Within CCSD(T)//ωB97X-D3(BJ), the gas-phase dissociative ionization e⁻ + Pd(O2CH)2 → Pd(O2CH) + O2CH⁺ (rearranged) + 2 e⁻ (remark: not checked against measurements) is found to have a thermodynamic threshold energy at 0 K of 11.08 eV. Rh(CH2CHCH2)(CO)2(ads) on (Al,Rh)-terminated RhAl(110) with H preadsorbed at 7.9 nm⁻² (in-plane cell area 1.01 nm²) was studied in rev-vdW-DF2, where its sum of net atomic Bader charges over the adsorbate equals -0.62 e, its adsorption-induced work function shift Δφ equals -0.50 eV and its largest harmonic frequency of the adsorbed species equals 3119 1/cm. the aqueous cleavage of the B-O bond of B(OH)2-OSi(OH)3 (a cluster model of borosilicate glass) by OH⁻ (no further explicit waters, etchant at 1 mol/L, associative path) was studied in DLPNO-CCSD(T)/CBS//B3LYP-D4 plus ωB97M-V/SMD solvation (remark: this method missed its lab check; with so few waters the separated reactants lie too high, so the etchant seems too reactive), where its Gibbs free energy of association of the separated reactants into the reactant complex at 25 °C equals -70.7 kJ mol⁻¹, its relative Gibbs energy of TS1 (B-O bond forming and H transfer, 25 °C, separated reactants taken as zero) equals -24.1 kJ mol⁻¹, its free energy of the adduct intermediate relative to the isolated reactants at 25 °C equals -73.6 kJ mol⁻¹, its Gibbs free energy change ΔG on going from the separated reactants to the second TS (B–O scission) at 25 °C equals -18.2 kJ mol⁻¹ and its relative Gibbs energy of the post-reaction complex (25 °C, separated reactants as zero) equals -67.0 kJ mol⁻¹. Within PBE0-D3(BJ)/SMD//B3LYP-D4, Ge–O bond cleavage in Ge(OH)3-OGe(OH)3 (a cluster model of GeO2) by F⁻ in aqueous solution (4 additional explicit H₂O, etchant at 1 mol L⁻¹, associative reaction path) (remark: this method missed its lab check) is found to have a Gibbs free energy of association of the separated reactants into the reactant complex at 25 °C of -15.1 kJ mol⁻¹, a ΔG_TS1 relative to the sum of the isolated reactants (Ge–F bond making, T = 25 °C) of 5.1 kJ mol⁻¹, a ΔG(INT1, adduct) at 25 °C relative to separated reactants of -12.0 kJ mol⁻¹, a relative Gibbs energy of TS2 (hydrogen transfer, 25 °C, separated reactants as zero) of 39.8 kJ mol⁻¹, a free energy of intermediate 2 (an adduct) with respect to the isolated reactants at 25 °C of 42.5 kJ mol⁻¹ and a G(TS3, Ge-O breaking + H transfer) − G(separated reactants) at 25 °C of 40.5 kJ mol⁻¹. the gas-phase abstraction Co(EtCp)2 + OH → Co(cyclo[C(CHCH3)CHCHCHCH])(EtCp) + H2O was studied in ωB97X-D3(BJ), where its length of the reacting C–H bond in the first reactant equals 1.10 angstrom, its C-H Mayer BO (reacting bond, reactant 1) equals 0.94, its Hirshfeld partial charge on the Co atom of the first reactant equals 0.11 e and its q_Hirshfeld(C) at the reaction site in the first reactant equals -0.07 e. Si on Ga's site at the As core of the perfect 60° dislocation in GaAs (space group F-43m) (Burgers vector 1/2⟨110⟩, line along ⟨110⟩, glide plane (111), core structure: glide set, with a 5/7 ring and a single period, one defect per 16.0 Å of line) was studied in r²SCAN (remark: this method missed its lab check in Si; includes the potential of a charged line, which depends on the cell), where its binding energy to the dislocation in charge state +1 (positive = attractive) equals 0.52 eV. V_O defect in amorphous Ga-Sn oxide, Ga/Sn = 1/1 (average over sites) was studied in HSE06 (relaxed in HSE06) + transition-state theory with r2SCAN prefactors (remark: a learned potential made the glass; not checked against measurements), where its log10 rate constant (s⁻¹) at 100 °C for the lowest-barrier vacancy migration step, q = +2 equals 2.9, its log10 rate constant (s⁻¹) at 250 °C for the lowest-barrier vacancy migration step, q = +2 equals 5.7 and its log10 rate constant (s⁻¹) at 400 °C for the lowest-barrier vacancy migration step, q = +2 equals 7.3. An Al atom (bonded to 2 C and Cl, and to F of the surface) of intact adsorbed AlMe2Cl on fluorinated m-HfO2(-111) slab with 18.3 F atoms per nm² of surface (surface concentration Γ = 0.76 nm⁻²) was studied in r2SCAN+rVV10 (remark: the surface is metastable, as it has a lower form; a bond of the surface opens), where its length of the Al–C bond equals 1.93 angstrom, its length of the Al–Cl bond equals 2.31 angstrom, its Al(adsorbate)-F(surface) bond distance equals 1.85 angstrom and its height h above the top non-H atom of the adsorbate-free slab equals 1.2 angstrom.